According to r2SCAN, tetragonal Ti5WSi4 in P4/m, #83 has a density of 5.99 g/cm³, an energy above competing phases of -19 meV/atom, a cohesive energy of 5.77 eV/atom and a states at Fermi level of 0.45 per eV per atom.
According to r2SCAN, hexagonal ZrMoP in P-62m, #189 has a density of 7.57 g/cm³, an energy above competing phases of -35 meV/atom, a cohesive energy of 5.98 eV/atom and a states at Fermi level of 0.38 per eV per atom.
At the r2SCAN+U+rVV10 level, monoclinic K3CrCl5 in C2/c, #15 shows a density of 2.45 g/cm³ and an energy above competing phases of 38 meV/atom.
According to r2SCAN+D4, Si2H3ClF4 in R3m has a density of 1.52 g/cm³ and an energy above competing phases of 31 meV/atom.
According to r2SCAN+rVV10, orthorhombic PbPtS3 in Pnma, #62 has a density of 8.00 g/cm³, an energy above competing phases of 28 meV/atom and a cohesive energy of 4.20 eV/atom.
According to r2SCAN, rhombohedral CdZn2InTe4 in R3m, #160 has a density of 5.84 g/cm³, an energy above competing phases of 54 meV/atom, a cohesive energy of 2.43 eV/atom and a states at Fermi level of 0.11 per eV per atom.
At the r2SCAN+U level, cubic BeCr2O4 in Fd-3m, #227 shows a density of 4.74 g/cm³. In experiments on BeCr2O4 (Pnma), the density is 4420 kg/m³, or 4.42 g/cm³.
According to r2SCAN, Y3NiGa3Si2 in P-62m has a density of 5.83 g/cm³, an energy above competing phases of 103 meV/atom, a cohesive energy of 4.60 eV/atom and a states at Fermi level of 0.42 per eV per atom.
According to r2SCAN, tetragonal Sc4FeOsTl2 in P4/mmm, #123 (treated as non-magnetic) has a density of 8.94 g/cm³, a cohesive energy of 4.44 eV/atom and a states at Fermi level of 0.335 per eV per atom.
According to r2SCAN, trigonal Zr2Ge2N5 in P-3m1, #164 has a density of 6.01 g/cm³, an energy above competing phases of 107 meV/atom and a states at Fermi level of 0.12 per eV per atom.
According to r2SCAN, monoclinic Cr3ReO8 in P2/m, #10 has a density of 6.51 g/cm³, a cohesive energy of 5.49 eV/atom and a states at Fermi level of 0.253 per eV per atom.
According to r2SCAN, Sr2NiTaO6 in C2/m has a density of 6.59 g/cm³, an energy above competing phases of 44 meV/atom and a cohesive energy of 6.05 eV/atom.
According to r2SCAN, tetragonal HfNi4B4 in P42/nmc, #137 (treated as non-magnetic) has a density of 9.05 g/cm³, a cohesive energy of 5.95 eV/atom and a states at Fermi level of 0.44 per eV per atom.
At the r2SCAN level, EuMoO4Br in C2/m shows a density of 4.90 g/cm³, an energy above competing phases of -31 meV/atom and a cohesive energy of 5.35 eV/atom.
According to PBE, BaMnCl6 in R-3 has a density of 2.98 g/cm³ and a cohesive energy of 3.29 eV/atom.
At the r2SCAN+U+rVV10 level, orthorhombic CrCl2 in Immm, #71 shows a density of 2.62 g/cm³ and an energy above competing phases of 91 meV/atom. Experimentally, CrCl2 (Pnnm) has a density of 2.88 g/cm³ (298 K).
According to r2SCAN+rVV10, monoclinic NaPdBr4 in P21/c, #14 has a density of 4.67 g/cm³, a cohesive energy of 2.69 eV/atom and a states at Fermi level of 0.337 per eV per atom.
At the r2SCAN level, MoP2 in Cmc21 shows a density of 5.92 g/cm³, an energy above competing phases of -23 meV/atom, a cohesive energy of 4.69 eV/atom and a states at Fermi level of 0.17 per eV per atom.
According to r2SCAN, orthorhombic Ni5ZnGa2 in Pmm2, #25 has a density of 9.08 g/cm³, an energy above competing phases of 29 meV/atom, a cohesive energy of 4.09 eV/atom and a states at Fermi level of 0.53 per eV per atom.
According to r2SCAN+rVV10, vacancy-ordered double perovskite Cs2TeCl6 in Fm-3m has a density of 3.60 g/cm³, an energy above competing phases of -107 meV/atom and a cohesive energy of 2.94 eV/atom. In experiments on it, the density is 3.51 g/cm³ (cubic).
At the r2SCAN+rVV10 level, GdBiCuO4 in I4mm shows a density of 8.80 g/cm³, an energy above competing phases of 23 meV/atom and a cohesive energy of 5.25 eV/atom.
According to r2SCAN, cubic ScAuSb in F-43m, #216 has a density of 8.63 g/cm³, an energy above competing phases of 178 meV/atom, a cohesive energy of 3.96 eV/atom and a states at Fermi level of 0.80 per eV per atom.
According to PBE, hexagonal MnFe3 in P63/mmc, #194 has a density of 8.67 g/cm³, an energy above competing phases of 11 meV/atom, a cohesive energy of 4.65 eV/atom and a states at Fermi level of 0.97 per eV per atom.
At the r2SCAN+rVV10 level, cubic RbK3Cl4 in Pm-3m, #221 shows a density of 2.26 g/cm³, an energy above competing phases of 10 meV/atom and a cohesive energy of 3.38 eV/atom. When K0.75Rb0.25Cl (alloy, rock salt, Fm-3m) is measured, the density is 2.218 g/cm³ (300 K, X-ray density).